Calculated properties

thermal ALD of Cu on Cu(111) from Cu(acac)2, then chd (doses: 10 Pa for 2 s then 100 Pa for 10 s, with 5 s purges, acac: acetylacetonate, chd: 1,3-cyclohexadiene) was studied in a mean-field microkinetic model on optB88-vdW//rev-vdW-DF2 (worse than guessing on published processes) (remark: this model missed its lab check; the precursor already loosens a ligand as it lands; the model has no sink for the precursor's carbon, so any that stays limits growth; self-limited growth), where its net number of Cu atoms deposited per unit area per cycle at 100 °C equals 1.3 atoms/nm² and its net number of Cu atoms deposited per unit area per cycle at 300 °C equals 0.17 atoms/nm².